Simulation summary

* CaScCCl (P63mc): r2SCAN volumetric mass density 2.79 g/cm³, E_hull (compound itself excluded from the hull) 114 meV/atom, atomization energy per atom 4.99 eV/atom
* GaAlBN₃ (P2₁): r2SCAN calculated bandgap 3.1 eV
* nickel(II) perrhenate (P3̄m1): r2SCAN+U ΔHf -1.8 eV/atom
* BiAl2O5 (P21): r2SCAN+rVV10 cell volume per atom 11 Å3/atom